{"formula": "KCdOF", "sg": "P6₃mc, No. 186", "xc": "HSE", "theoretical E_gap [eV]": 2.73}
{"formula": "Ga5C", "sg": "P2/m", "xc": "r²SCAN", "E_form [eV atom⁻¹]": 0.07}
{"formula": "MnFeSc₂O₆", "sg": "P2₁/m, No. 11", "xc": "r2SCAN+U", "maximum local moment m_max [μB]": 3.84, "saturation magnetization [T]": 0.00, "E(lowest non-FM order) − E(FM) [meV per magnetic atom]": -137}
{"formula": "ZrSnW₂N₆", "sg": "P3, No. 143", "xc": "r2SCAN+rVV10", "magnetic moment per atom [Bohr magnetons per atom]": 0.00}
{"formula": "Mn₂Co₄B₃", "sg": "Pmma, No. 51", "case": "(001) surface plane", "xc": "r²SCAN", "surface energy per unit area [J/m2]": 2.77}
{"formula": "TaCoRu₂", "sg": "P4/mmm, No. 123", "xc": "r²SCAN", "magnetic moment per atom [Bohr magnetons per atom]": 0.77}
{"formula": "La₂MgNiO₅", "sg": "P2₁/m, No. 11", "xc": "r2SCAN+U", "ρ [g/cm3]": 5.95}
{"formula": "Ti₂VSiP₅", "sg": "P4/nmm, No. 129", "xc": "r2SCAN+rVV10", "E_form [eV atom⁻¹]": -0.65}
{"formula": "silver difluoride (AgF₂)", "sg": "P4₁2₁2, No. 92", "xc": "r²SCAN", "magnetic moment per atom [Bohr magnetons per atom]": 0.00}
{"formula": "AgSc₂O₂(PO₄)", "sg": "C2/c, No. 15", "xc": "r2SCAN+rVV10", "average volume per atom [Å3/atom]": 11.9}
{"formula": "In₄Os₃TcO₁₄", "sg": "R3̄m, No. 166", "xc": "r²SCAN", "E_form [eV atom⁻¹]": -1.45}
{"formula": "TaWO₅", "sg": "P2₁/m, No. 11", "xc": "r2SCAN+U", "remark": "the magnetic order is undecided", "magnetic moment per atom [Bohr magnetons per atom]": 0.14}